Simulation summary

fcc ruthenium by r2SCAN -> bulk modulus 332 GPa [observed: Ru (P63/mmc): bulk modulus = 320.8 GPa (300 K)]
Pt2CuAl [P4/mmm, no. 123], under uniaxial strain of +3% in the [110] direction by MACE-MPA-0 (machine-learned potential) -> mean atomic volume 14.2 Å3/atom